Relaxed structures from a DFT study of these cases:
- MoO2Cl2 adsorbed on a full inhibitor layer of 1-octanethiol (bound by OctSH → C8H17S* + ½ H2; 5.9 per nm²) on bare Mo(110)
- the reaction MoO2Cl2 → MoO2Cl* + Cl* at a full inhibitor layer of 1-octanethiol (bound by OctSH → C8H17S* + ½ H2; 5.9 per nm²) on bare Mo(110)
- the reaction MoO2Cl2 → MoO2Cl2* (between the inhibitors) at a full inhibitor layer of 1-octanethiol (bound by OctSH → C8H17S* + ½ H2; 5.9 per nm²) on bare Mo(110)
- the reaction [C8H17S]* + MoO2Cl2 → Cl* + [C8H17S]MoO2Cl* at a full inhibitor layer of 1-octanethiol (bound by OctSH → C8H17S* + ½ H2; 5.9 per nm²) on bare Mo(110)
- MoO2Cl2 adsorbed on a full inhibitor layer of 1-octanethiol (bound by OctSH → C8H17S* + ½ H2; 5.9 per nm²), less one molecule per cell, on bare Mo(110)
- the reaction MoO2Cl2 → MoO2Cl2* (between the inhibitors) at a full inhibitor layer of 1-octanethiol (bound by OctSH → C8H17S* + ½ H2; 5.9 per nm²), less one molecule per cell, on bare Mo(110)
- the reaction MoO2Cl2 → MoOCl2* + O* at a full inhibitor layer of 1-octanethiol (bound by OctSH → C8H17S* + ½ H2; 5.9 per nm²), less one molecule per cell, on bare Mo(110)
- the reaction [C8H17S]* + MoO2Cl2 → Cl* + [C8H17S]MoO2Cl at a full inhibitor layer of 1-octanethiol (bound by OctSH → C8H17S* + ½ H2; 5.9 per nm²), less one molecule per cell, on bare Mo(110)

They can include metastable forms and reference structures, such as a clean host or a free molecule. Learned potentials proposed many of the starting structures, and made any amorphous part.

A slab (C72Cl2H153Mo89O2S9), relaxed in r2SCAN+rVV10 with the first 44 atoms held:
327
Lattice="12.9631 0 0 -6.1003 11.8623 0 0 0 37.5" pbc="T T F"
Mo 6.482 0 6
Mo 9.15 0.539 6
Mo 11.819 1.078 6
Mo 1.525 1.618 6
Mo 4.194 2.157 6
Mo 6.863 2.696 6
Mo 9.532 3.235 6
Mo -0.762 3.774 6
Mo 1.906 4.314 6
Mo 4.575 4.853 6
Mo 7.244 5.392 6
Mo -3.05 5.931 6
Mo -0.381 6.47 6
Mo 2.288 7.01 6
Mo 4.957 7.549 6
Mo 7.625 8.088 6
Mo -2.669 8.627 6
Mo 0 9.166 6
Mo 2.669 9.706 6
Mo 5.338 10.245 6
Mo -4.957 10.784 6
Mo -2.288 11.323 6
Mo 0 0 8.223
Mo 2.669 0.539 8.223
Mo 5.338 1.078 8.223
Mo 8.007 1.618 8.223
Mo 10.676 2.157 8.223
Mo 0.381 2.696 8.223
Mo 3.05 3.235 8.223
Mo 5.719 3.774 8.223
Mo 8.388 4.314 8.223
Mo -1.906 4.853 8.223
Mo 0.763 5.392 8.223
Mo 3.431 5.931 8.223
Mo 6.1 6.47 8.223
Mo 8.769 7.01 8.223
Mo -1.525 7.549 8.223
Mo 1.144 8.088 8.223
Mo 3.813 8.627 8.223
Mo 6.482 9.166 8.223
Mo -3.813 9.706 8.223
Mo -1.144 10.245 8.223
Mo 1.525 10.784 8.223
Mo 4.194 11.323 8.223
Mo 9.143 0.543 10.426
Mo 1.54 1.623 10.444
Mo 6.823 2.707 10.395
Mo 9.56 3.216 10.433
Mo 7.27 5.394 10.42
Mo -3.053 5.953 10.422
Mo -0.391 6.462 10.423
Mo 4.949 7.557 10.419
Mo 2.638 9.729 10.418
Mo 5.334 10.253 10.449
Mo -2.291 11.316 10.422
Mo 11.808 1.105 10.468
Mo 4.186 2.156 10.497
Mo -0.764 3.782 10.479
Mo 1.898 4.313 10.507
Mo 4.575 4.86 10.51
Mo 2.273 6.975 10.46
Mo 7.609 8.078 10.499
Mo -2.671 8.609 10.455
Mo 0.014 9.161 10.451
Mo -4.958 10.77 10.494
Mo 0.358 11.841 10.456
Mo 7.991 1.585 12.508
Mo 8.407 4.251 12.484
Mo 3.727 8.578 12.469
Mo 12.917 0.035 12.558
Mo 5.358 1.096 12.588
Mo -1.872 4.841 12.583
Mo -1.495 7.518 12.585
Mo 1.076 8.082 12.585
Mo -3.763 9.643 12.587
Mo 2.558 0.505 12.75
Mo 10.584 2.104 12.72
Mo 3.136 3.21 12.667
Mo 5.813 3.784 12.692
Mo 0.819 5.396 12.666
Mo 6.021 6.415 12.653
Mo -1.129 10.251 12.699
Mo 1.568 10.821 12.679
Mo 4.222 11.192 12.653
Mo 0.503 2.6 12.827
Mo 3.373 5.962 12.804
Mo 8.802 6.918 12.834
Mo 6.392 9.105 12.849
O 8.08 8.591 13.971
O 5.794 10.78 13.995
S 7.418 5.373 14.346
S 9.168 0.782 14.399
S -1.182 3.443 14.383
S 4.843 7.717 14.367
S 4.722 2.627 14.484
S 0.418 9.642 14.496
Mo -5.088 10.692 14.489
S -2.467 6.746 14.659
S 1.211 1.188 14.809
S 2.02 5.219 14.782
Cl -2.614 10.826 14.755
H 3.218 1.71 15.858
H 2.228 7.385 15.895
H -1.838 8.727 15.872
C 8.889 1.599 16.048
H 9.378 2.572 15.962
H 5.599 4.254 16.023
H -0.607 4.993 16.038
H 0.595 6.748 16.017
H -3.575 8.418 16.007
H 4.575 10.01 15.994
H -0.446 11.305 15.98
H 1.321 11.298 15.974
H 7.807 1.758 16.083
C -1.252 4.115 16.103
C 7.347 5.928 16.108
C 1.653 6.483 16.102
H 7.855 6.896 16.126
C -2.586 7.96 16.059
C 0.438 10.669 16.06
C 4.869 3.463 16.151
H -2.278 4.481 16.162
C 4.804 7.92 16.213
C 2.238 1.63 16.314
H 3.886 3.925 16.262
H 6.288 6.101 16.268
H 3.069 9.173 16.276
H 5.846 7.966 16.515
H 1.931 2.634 16.613
H 4.319 7.027 16.614
C 4.118 9.214 16.585
Cl 7.328 9.888 16.772
H 7.4 3.99 17.038
H 10.457 0.601 17.127
H 4.835 1.537 17.136
H 8.928 4.831 17.099
H -3.879 11.472 17.067
C 9.382 0.791 17.224
C 7.847 4.977 17.168
H 2.809 11.669 17.223
H 11.493 2.329 17.299
C 5.186 2.554 17.329
H 0.155 2.97 17.256
C -0.895 3.257 17.293
H -0.296 9.051 17.277
C 0.437 9.86 17.338
C 1.989 5.856 17.445
H -2.932 6.359 17.447
C -2.357 7.285 17.394
C 2.296 0.626 17.452
H 6.267 2.462 17.467
H 1.458 4.899 17.532
H 3.054 5.594 17.466
H -1.306 6.985 17.484
H 1.408 9.376 17.468
H 3.302 0.699 17.881
C 4.236 9.569 18.087
H 0.282 0.713 18.23
H 4.822 10.488 18.166
H 3.464 3.208 18.432
C 9.066 1.497 18.538
H -0.624 5.01 18.525
C 7.454 5.556 18.526
H 6.38 5.787 18.503
H -3.807 8.441 18.484
H 3.237 9.815 18.462
H -0.912 11.083 18.485
H 0.752 11.628 18.546
C 1.312 0.811 18.591
H 7.993 1.725 18.568
H 9.573 2.468 18.57
C 4.543 3.098 18.605
C -1.174 4.063 18.569
H -2.234 4.345 18.587
H 2.209 7.661 18.607
C -2.753 8.156 18.583
H -2.195 9.101 18.573
C 0.124 10.727 18.556
H 7.953 6.522 18.667
C 1.673 6.708 18.668
H 0.606 6.964 18.682
H 4.916 4.114 18.79
H 5.901 8.389 18.828
H 1.422 1.833 18.972
H 4.335 7.618 19.073
C 4.854 8.585 19.083
H -4.921 10.702 19.459
H 7.237 3.69 19.571
H 4.331 1.253 19.695
C 7.727 4.658 19.72
H 2.802 11.584 19.732
C -4.552 11.695 19.742
H 10.495 0.437 19.753
C 9.426 0.684 19.77
H 8.8 4.443 19.798
H -0.249 9.047 19.844
C 4.752 2.253 19.854
H 11.653 2.361 19.882
H 0.252 3.135 19.881
C -0.822 3.342 19.861
H 3.116 5.745 19.943
H -3.023 6.446 19.852
C -2.523 7.422 19.897
C 0.326 9.98 19.868
H -3.47 11.582 19.907
H 5.824 2.1 20.035
H 1.522 5.027 19.999
C 2.046 5.992 19.961
H -1.455 7.192 20.008
H 1.377 9.676 19.951
C 4.759 9.204 20.477
H 5.351 10.129 20.491
H 3.72 9.523 20.64
H -0.177 0.431 20.888
H 3.05 3.083 20.875
H 6.164 5.529 20.9
C 0.904 0.305 21.038
C 7.23 5.289 21.01
H -4.082 8.385 21.02
H -1.121 11.073 21.027
C 9.08 1.384 21.073
H 8.013 1.645 21.073
H 9.618 2.337 21.138
C 4.11 2.883 21.084
C -1.189 4.12 21.118
H 10.701 4.349 21.116
H -0.68 5.092 21.111
C -3.011 8.166 21.128
C -0.067 10.776 21.104
H 0.505 11.712 21.139
H 7.733 6.254 21.155
C 1.731 6.783 21.221
H 0.669 7.061 21.223
H 2.286 7.73 21.208
H -2.515 9.143 21.194
H 1.287 1.307 21.272
H 4.566 3.866 21.266
H 4.651 7.368 21.607
H 6.243 8.107 21.611
C 5.17 8.335 21.657
H 6.91 3.468 22.112
H 7.527 10.291 22.084
H 3.709 1.078 22.183
C 7.423 4.428 22.248
C -4.961 11.268 22.244
H 2.739 11.449 22.225
H 10.454 0.253 22.278
C 9.392 0.532 22.293
C 4.221 2.036 22.343
H -3.267 6.403 22.338
H -3.886 11.063 22.347
H 11.638 2.386 22.385
H 0.244 3.151 22.397
C -0.833 3.367 22.393
H 8.487 4.185 22.37
C -2.776 7.383 22.413
H -0.425 9.063 22.356
C 0.145 10 22.398
H 5.274 1.784 22.526
H 1.514 5.065 22.494
H 3.12 5.759 22.512
C 2.053 6.021 22.499
H -1.705 7.164 22.518
H 1.199 9.7 22.476
C 4.837 9.021 22.979
H 3.77 9.275 22.98
H 5.365 9.98 23.026
H 12.514 0.253 23.419
H 2.591 2.969 23.388
H 5.848 5.353 23.368
C 0.62 0.035 23.531
C 6.907 5.105 23.508
H 8.625 8.323 23.547
C 9.065 1.212 23.613
H 8.005 1.492 23.622
C 3.643 2.72 23.575
H 7.422 6.065 23.63
C -0.255 10.775 23.645
H -1.302 11.087 23.554
H 1.103 1.01 23.663
H 9.619 2.155 23.682
H 4.153 3.679 23.724
C -1.201 4.107 23.67
H 10.689 4.335 23.663
H -0.693 5.078 23.684
H 0.642 7.064 23.74
C -3.27 8.099 23.661
H -2.771 9.073 23.736
H 0.328 11.702 23.696
C 1.704 6.788 23.767
H 2.255 7.735 23.78
H 4.625 7.242 24.198
C 5.161 8.194 24.213
H 6.228 7.965 24.27
H 3.227 0.928 24.724
H 6.54 3.315 24.672
H 7.177 10.091 24.695
H 10.439 0.067 24.84
C 9.379 0.334 24.817
C 3.756 1.877 24.837
C 7.078 4.262 24.762
C -5.261 11.045 24.772
H 2.709 11.264 24.775
C -0.849 3.321 24.926
H 8.131 4.024 24.936
H 9.384 6.349 24.905
C -3.042 7.3 24.936
H -0.68 9.073 24.92
C -0.067 9.978 24.928
H -4.2 10.821 24.914
H 11.573 2.372 24.96
H 0.218 3.083 24.953
C 1.998 6.001 25.036
H 0.973 9.664 25.049
H 4.8 1.642 25.061
H 1.426 5.071 25.06
H 3.057 5.734 25.097
H -1.981 7.067 25.069
H 4.882 8.719 25.129
H 6.701 4.777 25.648
H 3.336 2.392 25.703
H -5.618 11.551 25.672
H 9.138 0.832 25.758
H -1.091 3.878 25.833
H -3.378 7.845 25.82
H -0.345 10.56 25.809
H 1.747 6.572 25.932

A slab (C72Cl2H153Mo89O2S9), relaxed in r2SCAN+rVV10 with the first 44 atoms held:
327
Lattice="12.9631 0 0 -6.1003 11.8623 0 0 0 37.5" pbc="T T F"
Mo 6.482 0 6
Mo 9.15 0.539 6
Mo 11.819 1.078 6
Mo 1.525 1.618 6
Mo 4.194 2.157 6
Mo 6.863 2.696 6
Mo 9.532 3.235 6
Mo -0.762 3.774 6
Mo 1.906 4.314 6
Mo 4.575 4.853 6
Mo 7.244 5.392 6
Mo -3.05 5.931 6
Mo -0.381 6.47 6
Mo 2.288 7.01 6
Mo 4.957 7.549 6
Mo 7.625 8.088 6
Mo -2.669 8.627 6
Mo 0 9.166 6
Mo 2.669 9.706 6
Mo 5.338 10.245 6
Mo -4.957 10.784 6
Mo -2.288 11.323 6
Mo 0 0 8.223
Mo 2.669 0.539 8.223
Mo 5.338 1.078 8.223
Mo 8.007 1.618 8.223
Mo 10.676 2.157 8.223
Mo 0.381 2.696 8.223
Mo 3.05 3.235 8.223
Mo 5.719 3.774 8.223
Mo 8.388 4.314 8.223
Mo -1.906 4.853 8.223
Mo 0.763 5.392 8.223
Mo 3.431 5.931 8.223
Mo 6.1 6.47 8.223
Mo 8.769 7.01 8.223
Mo -1.525 7.549 8.223
Mo 1.144 8.088 8.223
Mo 3.813 8.627 8.223
Mo 6.482 9.166 8.223
Mo -3.813 9.706 8.223
Mo -1.144 10.245 8.223
Mo 1.525 10.784 8.223
Mo 4.194 11.323 8.223
Mo 9.143 0.544 10.438
Mo 1.544 1.624 10.444
Mo 6.828 2.697 10.402
Mo 9.553 3.212 10.433
Mo 7.274 5.398 10.416
Mo -3.053 5.958 10.417
Mo -0.387 6.459 10.417
Mo 4.949 7.555 10.422
Mo 0.009 9.148 10.434
Mo 2.634 9.723 10.408
Mo -2.281 11.316 10.445
Mo 11.808 1.105 10.468
Mo 4.189 2.144 10.533
Mo -0.761 3.78 10.473
Mo 1.9 4.306 10.507
Mo 4.579 4.857 10.502
Mo 2.281 6.965 10.452
Mo 7.595 8.073 10.502
Mo -2.675 8.607 10.451
Mo 5.323 10.254 10.451
Mo -4.964 10.776 10.481
Mo 0.349 11.844 10.481
Mo 12.927 0.04 12.53
Mo 7.982 1.565 12.539
Mo 8.409 4.258 12.484
Mo -1.874 4.847 12.546
Mo 3.727 8.584 12.471
Mo -1.509 7.548 12.594
Mo 1.078 8.061 12.569
Mo -3.822 9.664 12.571
Mo 1.567 10.79 12.632
Mo 4.198 11.206 12.636
Mo 5.361 1.112 12.69
Mo 10.591 2.137 12.727
Mo 3.123 3.236 12.671
Mo 5.829 3.805 12.663
Mo 0.801 5.403 12.666
Mo 6.027 6.424 12.659
Mo -1.173 10.194 12.699
Mo 2.547 0.483 12.801
Mo 0.522 2.577 12.84
Mo 3.376 5.962 12.792
Mo 8.82 6.919 12.837
Mo 6.379 9.112 12.874
O 8.101 8.595 13.987
O 5.802 10.825 13.992
S 9.237 0.873 14.435
S -1.148 3.501 14.369
S 7.462 5.42 14.357
S 4.853 7.734 14.374
S 4.721 2.854 14.513
S 0.446 9.532 14.457
Mo -5.177 10.627 14.541
Cl -1.899 11.644 14.591
S -2.45 6.848 14.696
S 1.206 1.136 14.803
S 2.007 5.26 14.78
H 3.183 1.852 15.82
H -1.961 8.973 15.76
H 0.261 11.494 15.828
H 2.238 7.418 15.884
H 1.883 10.798 15.892
H 9.378 2.698 15.978
H -0.597 5.074 16.01
H 0.602 6.795 16.029
C -2.628 8.146 16.007
H -3.654 8.51 15.975
H 4.484 10.027 15.971
C 0.823 10.569 15.97
C 8.924 1.709 16.066
H 7.837 1.829 16.098
C -1.232 4.191 16.08
H -2.261 4.548 16.131
H 5.521 4.509 16.081
C 7.418 6.019 16.106
C 1.659 6.523 16.103
H 7.936 6.979 16.095
C 4.83 3.678 16.176
C 4.827 7.949 16.225
C 2.221 1.665 16.285
H 3.824 4.082 16.294
H 6.364 6.21 16.272
H 3.044 9.108 16.335
H 5.871 8.025 16.513
H 1.823 2.631 16.597
H 4.375 7.045 16.637
C 4.098 9.218 16.598
Cl 7.35 9.91 16.837
H -3.76 11.505 17.033
H 4.841 1.728 17.107
H 7.481 4.093 17.056
H 8.999 4.956 17.128
H -0.441 9.282 17.137
H 10.516 0.751 17.152
C 9.437 0.922 17.248
C 7.915 5.086 17.183
H 11.518 2.423 17.304
C 5.179 2.743 17.327
H 0.177 3.067 17.251
C -0.874 3.352 17.282
C 0.471 9.868 17.265
H 2.884 11.792 17.251
C 2.363 0.664 17.417
C 2.006 5.902 17.447
H -2.829 6.553 17.417
H -1.245 7.276 17.412
C -2.314 7.516 17.352
H 6.263 2.665 17.452
H 1.481 4.942 17.542
H 3.072 5.649 17.464
H 1.256 9.147 17.503
H 3.367 0.791 17.837
C 4.241 9.623 18.085
H 4.847 10.531 18.13
H 0.346 0.688 18.193
C 0.274 10.82 18.448
H -0.708 11.304 18.362
H 1.012 11.63 18.416
H 3.455 3.335 18.458
C -1.147 4.171 18.549
H -0.606 5.122 18.49
C 7.501 5.673 18.531
H 6.424 5.886 18.498
H -3.795 8.596 18.477
H 3.248 9.905 18.454
C 1.372 0.821 18.557
C 9.108 1.621 18.561
H 8.03 1.827 18.592
H 9.597 2.6 18.596
C 4.537 3.245 18.619
H -2.209 4.443 18.579
H 2.237 7.707 18.603
C -2.731 8.348 18.561
H -2.206 9.312 18.572
H 7.984 6.649 18.666
C 1.698 6.757 18.67
H 0.632 7.017 18.691
H 4.89 4.266 18.821
H 5.885 8.431 18.847
H 1.447 1.853 18.921
H 4.308 7.696 19.12
C 4.844 8.654 19.104
H -4.823 10.732 19.477
H 7.298 3.813 19.588
H 4.359 1.383 19.686
C 7.778 4.787 19.733
H -0.244 9.187 19.746
C -4.47 11.739 19.729
H 10.556 0.571 19.763
C 9.485 0.809 19.789
H 0.305 3.25 19.837
C -0.771 3.455 19.837
H 8.853 4.583 19.817
H -2.961 6.607 19.795
C 0.386 10.083 19.777
H 2.87 11.704 19.756
C 4.775 2.384 19.851
H -1.255 2.472 19.865
H 3.15 5.805 19.942
C -2.473 7.589 19.856
H 1.414 9.712 19.888
H -3.386 11.648 19.894
H 5.851 2.238 20.014
H 1.556 5.09 20.021
C 2.081 6.053 19.965
H -1.401 7.37 19.952
C 4.774 9.303 20.485
H 5.373 10.224 20.472
H 3.74 9.634 20.658
H -0.101 0.488 20.859
H 3.081 3.191 20.904
H 6.205 5.651 20.907
H -1.029 11.226 20.927
C 0.98 0.37 21.015
C 7.273 5.418 21.02
H -4.032 8.512 21.009
C 0.017 10.903 21.004
H 0.614 11.824 21.031
C 9.144 1.506 21.095
H 8.077 1.766 21.1
C 4.146 2.997 21.097
C -1.122 4.231 21.098
H -2.196 4.457 21.108
H -0.616 5.205 21.087
C -2.958 8.303 21.107
H 1.357 1.379 21.23
H 9.68 2.46 21.158
H 7.77 6.386 21.166
C 1.779 6.864 21.216
H 0.717 7.146 21.221
H 2.336 7.809 21.183
H -2.473 9.284 21.186
H 4.598 3.981 21.282
H 4.675 7.487 21.644
H 6.269 8.219 21.614
C 5.198 8.452 21.673
H 6.958 3.596 22.121
H 7.606 10.377 22.095
H 3.77 1.181 22.186
C -4.883 11.357 22.237
H 10.524 0.373 22.29
C 9.463 0.655 22.314
C 4.279 2.14 22.346
C 7.468 4.558 22.258
H -3.189 6.519 22.291
H -0.362 9.195 22.256
C 0.215 10.128 22.301
H -3.808 11.154 22.342
H 2.805 11.574 22.251
H -1.239 2.493 22.362
H 0.327 3.265 22.362
C -0.751 3.476 22.368
H 8.533 4.318 22.38
C -2.709 7.502 22.378
H 1.266 9.82 22.385
H 5.336 1.893 22.513
H 1.57 5.167 22.518
H 3.175 5.863 22.517
C 2.108 6.124 22.504
H -1.634 7.294 22.475
C 4.89 9.154 22.992
H 3.825 9.418 23.004
H 5.427 10.109 23.022
H 12.597 0.365 23.401
H 2.66 3.058 23.42
H 5.892 5.477 23.381
C 0.701 0.143 23.516
C 6.951 5.23 23.52
H -4.276 8.406 23.531
C -0.186 10.903 23.548
H -1.233 11.214 23.456
H 1.19 1.116 23.637
C 9.149 1.338 23.636
C 3.715 2.811 23.592
C -1.111 4.212 23.65
H 7.464 6.191 23.645
C -3.205 8.197 23.637
H 0.397 11.831 23.598
H 8.09 1.621 23.654
H 9.707 2.279 23.699
H 4.223 3.77 23.743
H -2.186 4.433 23.651
H -0.611 5.188 23.66
H 0.703 7.19 23.73
H -2.72 9.176 23.721
C 1.764 6.912 23.76
H 2.317 7.858 23.754
H 4.68 7.389 24.229
C 5.223 8.337 24.229
H 6.288 8.101 24.275
H 3.32 1.007 24.729
H 6.592 3.435 24.678
H 7.248 10.213 24.698
C 9.471 0.46 24.838
C 3.846 1.957 24.845
C 7.126 4.384 24.772
H -0.605 9.199 24.822
C 0.002 10.108 24.832
C -5.184 11.165 24.766
H 2.796 11.393 24.804
H 10.53 0.188 24.851
H 11.688 2.473 24.937
H 0.326 3.201 24.921
C -0.744 3.428 24.902
H 8.18 4.15 24.944
H 9.486 6.425 24.859
C -2.959 7.387 24.902
H -4.125 10.935 24.91
C 2.06 6.148 25.042
H -1.894 7.174 25.032
H 1.043 9.801 24.958
H 4.894 1.726 25.055
H 1.482 5.222 25.086
H 3.117 5.875 25.103
H 4.959 8.872 25.144
H 3.434 2.462 25.722
H 6.746 4.894 25.66
H -0.284 10.69 25.711
H -5.537 11.682 25.661
H 9.242 0.961 25.781
H -0.985 3.98 25.812
H -3.306 7.913 25.793
H 1.816 6.737 25.929
